DFT-LDA run on trigonal Ta₃Nb₂CrC₆ (P3m1, no. 156), uniaxial strain ∥ [11̄00]: -4.5%, transverse dimensions constant finished: average DOS within approximately ±0.4 eV of the Fermi level = 0.407 states/eV per atom, spin polarisation near the Fermi level = 16.28 %, largest local magnetic moment (spin contribution) = 1.262 μB
WC run on cubic VPt (Pm3̄m, no. 221), in the TiPt lattice finished: reflectance (589 nm) = 51.19 %, refractive index at a wavelength of 589 nm = 1.597, extinction coefficient at 589 nm = 2.518, refractive index at a wavelength of 193 nm = 1.572, extinction coefficient at 193 nm = 1.919
rVV10 run on triclinic Pb₄Cd₂O₄BrCl₃ (P1, no. 1), biaxially strained by +1.5% in the (010) plane finished: cell volume per atom = 22.9 Å³/atom
GGA-PBEsol run on hexagonal Zn₂WMoN₄ (P6̄m2, no. 187) finished: cell volume per atom = 9.7 Å³/atom
DFT-LDA run on rhombohedral ordered AlP₀.₂Sb₀.₈ (R3m, no. 160), biaxially strained by +0.5% in the (0001) plane (remark: doubtful: the gap is so narrow that the bands may be inverted) finished: harmonic mean of the directional hole effective masses = 0.190 m0
r2SCAN meta-GGA run on tetragonal USbBi (P4/nmm, no. 129), biaxially strained by +3.6% in the (001) plane finished: magnetic moment per atom = 0.00 μ_B/atom
B1WC run on CO2 (Pa-3) (remark: doubtful: it includes the strain energy of another functional's geometry) finished: total energy with respect to the P42/mnm structure = -7.44 meV per atom
r2SCAN+D3(BJ) run on trigonal InSnO₃ (P3̄1m, no. 162) finished: theoretical minimum direct band gap = 1.764 eV